Computed values

1. gas-phase oxidative addition Ir(C2H4)(acac) + CH3CH2I ⟶ Ir(C2H4)(C2H5)I(acac), acac: acetylacetonate: transition-state theory with Eckart tunneling on PW6B95-D3(BJ)//ωB97X-D3(BJ) (remark: the same calculation in ωB97M-V missed its lab check on rates; overstated, as the saddle lies below the reactants; may be far slower at low pressure; backside and radical paths weren't searched) log10 of the high-pressure-limit rate constant (cm³ molecule⁻¹ s⁻¹) at 100 °C -9.8, log10 of the high-pressure-limit rate constant (cm³ molecule⁻¹ s⁻¹) at 200 °C -10.6, log10 of the high-pressure-limit rate constant (cm³ molecule⁻¹ s⁻¹) at 300 °C -11.5, log10 of the high-pressure-limit rate constant (cm³ molecule⁻¹ s⁻¹) at 400 °C -12.1
2. vapor-phase conversion of WO2Cl2 and BBr3 into WO2BrCl and BBr2Cl by exchange of ligands: transition-state theory with Eckart tunneling on ωB97M-V//ωB97X-D3(BJ) (remark: not checked against measurements) log10 of the high-pressure-limit rate constant (cm³ molecule⁻¹ s⁻¹) at 100 °C -19.9, log10 of the high-pressure-limit rate constant (cm³ molecule⁻¹ s⁻¹) at 200 °C -19.0, log10 of the high-pressure-limit rate constant (cm³ molecule⁻¹ s⁻¹) at 300 °C -18.3, log10 of the high-pressure-limit rate constant (cm³ molecule⁻¹ s⁻¹) at 400 °C -17.9
3. gas-phase abstraction Cu(P(CH3)3)(acac) + Cl → Cu(P(CH2)(CH3)2)(acac) + HCl, acac: acetylacetonate: transition-state theory with Eckart tunneling on r2SCAN-D4//ωB97X-D3(BJ) (remark: not checked against measurements; overstated, as the saddle lies below the reactants; the pair may be trapped as a complex) log10 of the high-pressure-limit rate constant (cm³ molecule⁻¹ s⁻¹) at 100 °C -9.4, log10 of the high-pressure-limit rate constant (cm³ molecule⁻¹ s⁻¹) at 200 °C -9.3, log10 of the high-pressure-limit rate constant (cm³ molecule⁻¹ s⁻¹) at 300 °C -9.3, log10 of the high-pressure-limit rate constant (cm³ molecule⁻¹ s⁻¹) at 400 °C -9.3
4. vapor-phase conversion of GeH(CH3)3 and Al(CH3)3 into Ge(CH3)4 and AlH(CH3)2 by exchange of ligands: transition-state theory with Eckart tunneling on PW6B95-D3(BJ)//ωB97X-D3(BJ) (remark: not checked against measurements) log10 of the high-pressure-limit rate constant (cm³ molecule⁻¹ s⁻¹) at 100 °C -28.4, log10 of the high-pressure-limit rate constant (cm³ molecule⁻¹ s⁻¹) at 200 °C -25.6, log10 of the high-pressure-limit rate constant (cm³ molecule⁻¹ s⁻¹) at 300 °C -23.7, log10 of the high-pressure-limit rate constant (cm³ molecule⁻¹ s⁻¹) at 400 °C -22.4
5. gas-phase oxidative addition Ir(acac)(cod) + CH4 → IrH(acac)(CH3)(cod), acac: acetylacetonate, cod: 1,5-cyclooctadiene: transition-state theory with Eckart tunneling on ωB97M-V//ωB97X-D3(BJ) (remark: this method missed its lab check on rates; may be far slower at low pressure) log10 of the high-pressure-limit rate constant (cm³ molecule⁻¹ s⁻¹) at 100 °C -31.0, log10 of the high-pressure-limit rate constant (cm³ molecule⁻¹ s⁻¹) at 200 °C -27.2, log10 of the high-pressure-limit rate constant (cm³ molecule⁻¹ s⁻¹) at 300 °C -24.6, log10 of the high-pressure-limit rate constant (cm³ molecule⁻¹ s⁻¹) at 400 °C -22.8
6. gas-phase ligand exchange MoCp2Cl2 + AlCl3 → MoCpCl3 + AlCpCl2: transition-state theory with Eckart tunneling on r2SCAN-D4//ωB97X-D3(BJ) (remark: not checked against measurements; one step's saddle wasn't found in DFT; needs a change of spin, so may be far slower; another path, which needs no crossing of spins, may set the rate; the pair may be trapped as a complex) triplet-channel log₁₀[k∞(100 °C)/(cm³ molecule⁻¹ s⁻¹)] -18.8, triplet-channel log₁₀[k∞(200 °C)/(cm³ molecule⁻¹ s⁻¹)] -18.0, triplet-channel log₁₀[k∞(300 °C)/(cm³ molecule⁻¹ s⁻¹)] -17.4, triplet-channel log₁₀[k∞(400 °C)/(cm³ molecule⁻¹ s⁻¹)] -17.0
7. the gas-phase ligand exchange RuH(O)F3 + SiH4 → RuH2(O)F2 + SiH3F: transition-state theory with Eckart tunneling on PW6B95-D3(BJ)//ωB97X-D3(BJ) (remark: not checked against measurements; a species has a lower, rearranged form) log10 of the high-pressure-limit rate constant (cm³ molecule⁻¹ s⁻¹) at 100 °C -20.5, log10 of the high-pressure-limit rate constant (cm³ molecule⁻¹ s⁻¹) at 200 °C -19.0, log10 of the high-pressure-limit rate constant (cm³ molecule⁻¹ s⁻¹) at 300 °C -18.0, log10 of the high-pressure-limit rate constant (cm³ molecule⁻¹ s⁻¹) at 400 °C -17.3
8. protonolysis reaction WOF4(g) + PH3(g) → WO(PH2)F3(g) + HF(g): transition-state theory with Eckart tunneling on r2SCAN-D4//ωB97X-D3(BJ) (remark: the same calculation in ωB97M-V missed its lab check on rates) log10 of the high-pressure-limit rate constant (cm³ molecule⁻¹ s⁻¹) at 100 °C -28.6, log10 of the high-pressure-limit rate constant (cm³ molecule⁻¹ s⁻¹) at 200 °C -25.4, log10 of the high-pressure-limit rate constant (cm³ molecule⁻¹ s⁻¹) at 300 °C -23.2, log10 of the high-pressure-limit rate constant (cm³ molecule⁻¹ s⁻¹) at 400 °C -21.6
9. protonolysis reaction SiHCl3(g) + CH3C(O)OH(g) → SiCl3OC(CH3)(O)(g) + H2(g): transition-state theory with Eckart tunneling on ωB97M-V//ωB97X-D3(BJ) (remark: this method missed its lab check on rates) log10 of the high-pressure-limit rate constant (cm³ molecule⁻¹ s⁻¹) at 100 °C -26.5, log10 of the high-pressure-limit rate constant (cm³ molecule⁻¹ s⁻¹) at 200 °C -24.1, log10 of the high-pressure-limit rate constant (cm³ molecule⁻¹ s⁻¹) at 300 °C -22.6, log10 of the high-pressure-limit rate constant (cm³ molecule⁻¹ s⁻¹) at 400 °C -21.4
10. protonolysis reaction Ta(CH3O)3Cl2(g) + CH3OH(g) → Ta(CH3O)4Cl(g) + HCl(g): transition-state theory with Eckart tunneling on ωB97M-V//ωB97X-D3(BJ) (remark: this method missed its lab check on rates; overstated, as the saddle lies below the reactants) log10 of the high-pressure-limit rate constant (cm³ molecule⁻¹ s⁻¹) at 100 °C -14.1, log10 of the high-pressure-limit rate constant (cm³ molecule⁻¹ s⁻¹) at 200 °C -14.2, log10 of the high-pressure-limit rate constant (cm³ molecule⁻¹ s⁻¹) at 300 °C -14.2, log10 of the high-pressure-limit rate constant (cm³ molecule⁻¹ s⁻¹) at 400 °C -14.2
11. the gas-phase reaction Al(CH3CH(CH3)O)(CH3)2 + Si(NH2)(OSiH3)3 → Al(CH3CH(CH3)O)(CH3)(NH2) + Si(CH3)(OSiH3)3, second reactant: a molecular model of an amino group on oxide; surface modeled: silicon oxynitride: transition-state theory with Eckart tunneling on ωB97M-V//ωB97X-D3(BJ) (remark: not checked against measurements) log10 of the high-pressure-limit rate constant (cm³ molecule⁻¹ s⁻¹) at 100 °C -23.5, log10 of the high-pressure-limit rate constant (cm³ molecule⁻¹ s⁻¹) at 200 °C -22.6, log10 of the high-pressure-limit rate constant (cm³ molecule⁻¹ s⁻¹) at 300 °C -22.0, log10 of the high-pressure-limit rate constant (cm³ molecule⁻¹ s⁻¹) at 400 °C -21.5
12. vapor-phase conversion of AlF3 and SiH(CH3)3 into AlHF2 and SiF(CH3)3 by exchange of ligands: transition-state theory with Eckart tunneling on ωB97M-V//ωB97X-D3(BJ) (remark: not checked against measurements) log10 of the high-pressure-limit rate constant (cm³ molecule⁻¹ s⁻¹) at 100 °C -15.6, log10 of the high-pressure-limit rate constant (cm³ molecule⁻¹ s⁻¹) at 200 °C -15.3, log10 of the high-pressure-limit rate constant (cm³ molecule⁻¹ s⁻¹) at 300 °C -15.1, log10 of the high-pressure-limit rate constant (cm³ molecule⁻¹ s⁻¹) at 400 °C -15.0
13. gas-phase addition RuO4 + SiCl(CH3)3 → RuO3(Si(CH3)3(O))Cl: transition-state theory with Eckart tunneling on PW6B95-D3(BJ)//ωB97X-D3(BJ) (remark: not checked against measurements; may be far slower at low pressure) log10 of the high-pressure-limit rate constant (cm³ molecule⁻¹ s⁻¹) at 100 °C -33.2, log10 of the high-pressure-limit rate constant (cm³ molecule⁻¹ s⁻¹) at 200 °C -29.2, log10 of the high-pressure-limit rate constant (cm³ molecule⁻¹ s⁻¹) at 300 °C -26.6, log10 of the high-pressure-limit rate constant (cm³ molecule⁻¹ s⁻¹) at 400 °C -24.7
14. gas-phase ligand exchange Ni(acac)2 + SiH3N(CH3)2 → Ni(N(CH3)2)(acac) + SiH3OC(CH3)(CHC(CH3)(O)), acac: acetylacetonate: transition-state theory with Eckart tunneling on PW6B95-D3(BJ)//ωB97X-D3(BJ) (remark: not checked against measurements; a ground state's spin is unsure; a far lower saddle may exist) log10 of the high-pressure-limit rate constant (cm³ molecule⁻¹ s⁻¹) at 100 °C -25.1, log10 of the high-pressure-limit rate constant (cm³ molecule⁻¹ s⁻¹) at 200 °C -22.8, log10 of the high-pressure-limit rate constant (cm³ molecule⁻¹ s⁻¹) at 300 °C -21.8, log10 of the high-pressure-limit rate constant (cm³ molecule⁻¹ s⁻¹) at 400 °C -21.1
15. gas-phase protolysis MoHCp(CO)3 + HCOOH → MoH(HCOO)(CO)3 + CpH: transition-state theory with Eckart tunneling on r2SCAN-D4//ωB97X-D3(BJ) (remark: the same calculation in ωB97M-V missed its lab check on rates) log10 of the high-pressure-limit rate constant (cm³ molecule⁻¹ s⁻¹) at 100 °C -34.2, log10 of the high-pressure-limit rate constant (cm³ molecule⁻¹ s⁻¹) at 200 °C -30.2, log10 of the high-pressure-limit rate constant (cm³ molecule⁻¹ s⁻¹) at 300 °C -27.5, log10 of the high-pressure-limit rate constant (cm³ molecule⁻¹ s⁻¹) at 400 °C -25.5
16. gas-phase abstraction WH2Cp2 + F → WHCp2 + HF: transition-state theory with Eckart tunneling on r2SCAN-D4//ωB97X-D3(BJ) (remark: not checked against measurements; in ωB97M-V at 300 °C it's limited by collisions, so only an upper bound; overstated, as the saddle lies below the reactants; strong spin-orbit coupling is left out) log10 of the high-pressure-limit rate constant (cm³ molecule⁻¹ s⁻¹) at 100 °C -9.3, log10 of the high-pressure-limit rate constant (cm³ molecule⁻¹ s⁻¹) at 200 °C -9.2, log10 of the high-pressure-limit rate constant (cm³ molecule⁻¹ s⁻¹) at 300 °C -9.2, log10 of the high-pressure-limit rate constant (cm³ molecule⁻¹ s⁻¹) at 400 °C -9.2